| Formula | Symmetry | Case | Method | Result |
|---|---|---|---|---|
| WMo₂VS₈ | P3m1 | - | rVV10 | lattice constant a 3.214 Å; c-axis lattice parameter 24.66 Å |
| Cd₄SSe₃ | Pmm2 | neutral cadmium monovacancy (next to 2 S and 2 Se), calculated in a cell of 32 atoms | DFT (r2SCAN) | mean radial displacement of the defect's first coordination shell (positive outward) -0.116 Å; largest displacement of a host atom 0.198 Å |
| (112̄0) La₂LuScO₆ surface | P3m1 | 7.4 Å thin film | DFT (r2SCAN) | ionisation energy 4.3 eV |
| Mg3Rh2Zn4 | C2/m | (100) surface, 8.3 Å film | DFT (r2SCAN) | work function φ 3.8 eV |
| Sn2S3Se | P-1 | sheet, 1 layer | r2SCAN+D3(BJ) | cleaving energy 0.3 J m-2 |
| Mn₂Pt₂Ni₇ | C2/m | - | DFT-PBEsol | average volume per atom 12 A^3/atom |
| HgZnSn₂Sb₄ | I4̄ | tin-site aluminum (site 2 of 2), 1-in-8 replacement | hybrid DFT (HSE06) | substitutional energy -0.1 eV |
| Bi₃SbSeTe₅ | Imm2 | - | DFT (r2SCAN) | enthalpy of formation 0.0 eV atom⁻¹ |